Computed values

[r2SCAN+rVV10] a single Zn adatom at a B step (with a triangular microfacet) of Ti(0001) (remark: this method missed its lab check on barriers): energy barrier for hops parallel to the step, at its lower edge = 0.407 eV
[HISS] In_Hf point defect close to the interface of amorphous HfO2 on amorphous InGaZnO4, 2.1 Å into the amorphous HfO2 from interface 1, at a site bonded to 7 O (remark: one site in one model; involves a charge at which the stack's own anions bond to each other; the same calculation in HSE06 missed its lab check): effective U for charge state 0 = -0.81 eV
[DFT-r2SCAN] amorphous gallium zinc oxide with an atomic Ga:Zn ratio of 2:1, Ga atom (bonded to 5 O at 1.87 to 2.14 Å), defect-free, quenched sample 5 (remark: such values missed their lab check; a learned potential made the glass): quadrupole interaction constant C_Q of the ⁷¹Ga nucleus = 12.9 MHz, EFG asymmetry parameter η = 0.74
[LAK on r2SCAN geometries] amorphous In-Zn oxide (In:Zn = 1:1), O atom (neighbours Zn at 1.90 Å (which has 4 O), Zn at 1.95 Å (4 O), Zn at 1.99 Å (4 O), In at 2.25 Å (5 O); 2.86 Å from the defect) at interstitial H (charge -1; as H on metal; nearest metals In at 1.8 Å, In at 2.7 Å, Zn at 2.9 Å, In at 2.9 Å and Zn at 3.5 Å) (remark: such values missed their lab check; a learned potential made the glass; the structure isn't a minimum in HSE06; usually not the lowest form at this charge): ¹⁷O NMR quadrupolar coupling parameter C_Q = -2.47 MHz, EFG asymmetry parameter η = 0.67
[r2SCAN on HSE06 geometries] zincblende indium monophosphide, silicon–vacancy defect pair (SiIn–VP), charge +1, spin 1/2, about Cs symmetry, nucleus: P with 4 In at 2.55 to 2.57 Å, 6.28 Å from the atom with the most spin, mean of 2 alike: integrated spin magnetization in the atom's Voronoi volume = 0.020 electrons
[optB88-vdW//rev-vdW-DF2] decomposition of surface-bound CH3CH2I to surface-bound CH2CH2I and H on Ru(0001) with 9.8 coadsorbed O atoms per nm², 1.02 nm² cell (remark: the same calculation in rev-vdW-DF2 missed its lab check on clean surfaces' barriers; the barrier may be too high, as the path starts above the reactants' lowest state; any barrier to entering the layer is left out): saddle-point energy with respect to the gaseous reactant = 0.07 eV
[PBE0-D3(BJ)//ωB97X-D3(BJ)] gas-phase ion-pair formation e⁻ + Mo(CO)5(SMe2) → Mo(CO)4(SMe2)⁻ + CO⁺ + e⁻ (remark: not checked against measurements): 0 K thermochemical limit for the reaction = 14.32 eV
[DFT-HSE06] wurtzite aluminium nitride (space group P63mc), aluminum-site tungsten (WAl), charge -1, spin 2, about Cs symmetry, nucleus: W with 4 N at 2.03 to 2.17 Å, part of the defect and with the most spin (remark: transition-metal guests' couplings missed their lab check; sensitive to the k-mesh; much of the isotropic part may be the PAW potential's error; the PAW potential made test molecules' isotropic parts too large; the orbital term is left out, and may be large; the isotropic part lacks core polarization; in a test radical the isotropic part was over 25% off the all-electron value): principal ¹⁸³W hyperfine coupling constant (smallest in magnitude) = -1.81 MHz, ¹⁸³W hyperfine tensor principal value of intermediate magnitude = -13.2 MHz, tungsten-183 hyperfine interaction tensor eigenvalue of greatest magnitude = -39.8 MHz